r2SCAN+U run on FeTiSn(PO4)3 (R3c) finished: net moment = 0.0 μB per atom
r2SCAN+rVV10 run on CeThN2 (No. 166) finished: net moment = 0.0 μB per atom